ZrTi$_{5}$VN$_{7}$ [R3m, No. 160] by r2SCAN-L (remark: doubtful: it includes the strain energy of another functional's geometry) → formation energy -1.74 eV/atom
LaTaO4 [Cmc21], +1.5% shear strain between [001] and [100] by hybrid DFT (HSE06) → theoretical band gap 4.96 eV
BaLi$_{2}$SiSTeSe$_{2}$ [Cm, No. 8] by DFT (r2SCAN) → formation energy -1.37 eV/atom
Al$_{2}$TiSr$_{3}$O$_{9}$ [P$\bar{3}$m1, No. 164], +2% [0001] uniaxial strain by DFT (r2SCAN) → lattice constant a 5.398 Å, lattice constant c 6.784 Å, density 4.934 g/cm³, mean distance to the nearest neighbour 2.070 Å, shortest distance from Sr to its first shell of neighbours 2.699 Å, longest distance from Sr to its first shell of neighbours 2.770 Å
SnAu$_{2}$Ni$_{5}$ [I4/mmm, No. 139] by SevenNet-0 (machine-learned potential) → shear modulus (Hill average) 34.46 GPa, Young's modulus (Hill average) 95.90 GPa, elastic constant C11 191.8 GPa, elastic constant C12 121.9 GPa, elastic constant C13 136.7 GPa, elastic constant C33 156.0 GPa
Ga$_{4}$InN$_{2}$As$_{3}$ [R3m, No. 160] by PET-OMat-S (machine-learned potential) → bulk modulus 70 GPa
SnSc$_{3}$P$_{2}$ [P6$_{3}$/mmc, No. 194] by rMS-RPBEl → density of states within about 0.4 eV of the Fermi level 0.268 states/eV per atom
NaTlBr2Cl2 [Cm] by HSE06+D3 → density 4.356 g/cm³, mean distance to the nearest neighbour 2.653 Å, lattice constant a 13.82 Å, lattice constant b 4.092 Å, lattice constant c 7.034 Å, β of the conventional cell 118.6 °